DFT results

Crystal; System; Method; Remark; log10 of the desorption rate constant in s⁻¹ at 200 °C; log10 of the desorption rate constant in s⁻¹ at 300 °C; log10 of the desorption rate constant in s⁻¹ at 400 °C
AlBrCl2 adsorbed on Al-terminated D023-ZrAl3(110); -; detailed balance with unit sticking on r2SCAN+rVV10//rev-vdW-DF2; the same calculation in rev-vdW-DF2 missed its lab check on binding energies; -7.2; -3.0; -0.1
Rh(C2H4)2Cp adsorbed on Rh(100); -; detailed balance with unit sticking on r2SCAN+rVV10//rev-vdW-DF2; "the same calculation in rev-vdW-DF2 missed its lab check on binding energies; an adsorbate's ring lies on the surface, and has nearly left its metal; some starts fell apart, so it may be short-lived"; -26.1; -18.4; -13.0
cyclo[CH2CH2CH2CH2CH2]/tetragonal MoSi2(110), Mo/Si termination; -; detailed balance with unit sticking on optB88-vdW//rev-vdW-DF2; the same calculation in rev-vdW-DF2 missed its lab check on binding energies; 9.0; 10.2; 11.0
CH3CHO adsorbed on Al/Ru-terminated RuAl(110); -; detailed balance with unit sticking on r2SCAN+rVV10//rev-vdW-DF2; "the same calculation in rev-vdW-DF2 missed its lab check on binding energies; the slab's lower magnetic state isn't used"; -1.4; 2.0; 4.3
CH2CHCHCH2 on the (100) surface of iridium; -; detailed balance with unit sticking on rev-vdW-DF2; this method missed its lab check on binding energies; -13.5; -8.0; -4.1
AlH2(dmap) adsorbed on Al/Cu-terminated η2-CuAl(001) (axes b < c < a); dmap: 1-dimethylamino-2-propoxide; detailed balance with unit sticking on r2SCAN+rVV10//rev-vdW-DF2; the same calculation in rev-vdW-DF2 missed its lab check on binding energies; -12.3; -6.9; -3.1
CH3C(CH3)NH on the Al-terminated (10-11) surface of Ni2Al3; -; detailed balance with unit sticking on r2SCAN+rVV10//rev-vdW-DF2; the same calculation in rev-vdW-DF2 missed its lab check on binding energies; -6.4; -2.1; 1.0
CH3Br bound to the Si-terminated (210) face of HfSi (unit cell with b < c < a); -; detailed balance with unit sticking on r2SCAN+rVV10//rev-vdW-DF2; the same calculation in rev-vdW-DF2 missed its lab check on binding energies; 5.9; 7.5; 8.5
SiBr3Cl/ScSi(010) (Sc/Si-terminated, axis convention c < a < b); -; detailed balance with unit sticking on RPBE//rev-vdW-DF2; the same calculation in rev-vdW-DF2 missed its lab check on binding energies; -4.5; -1.0; 1.5
Al(N(CH3)2)2(acac) adsorbed on Al-terminated NiAl(100); acac: acetylacetonate; detailed balance with unit sticking on RPBE//rev-vdW-DF2; the same calculation in rev-vdW-DF2 missed its lab check on binding energies; 5.1; 8.0; 10.0
adsorbed Al(acac)(CH3)2 on platinum (111); acac: acetylacetonate; detailed balance with unit sticking on r2SCAN+rVV10//rev-vdW-DF2; "the same calculation in rev-vdW-DF2 missed its lab check on binding energies; a bond is so stretched that an adsorbate may be little more than its pieces; some starts fell apart, so it may be short-lived"; -4.3; 0.0; 2.9